First-principles data

Task: estimate the rev-vdW-DF2 on r2SCAN+rVV10 geometries result for one Cl atom on free-standing graphene with a divacancy whose 4 rim atoms each carry one H (remark: r2SCAN+rVV10 missed the one such barrier measured; partly strain, at r2SCAN+rVV10's lattice constant).
Answer: energy relative to the free atom (at the transition state for passing through) 2.15 eV, energy relative to ½ Cl2 (at the transition state for passing through) 3.57 eV and energy relative to an adatom on the pristine sheet (at the transition state for passing through) 3.22 eV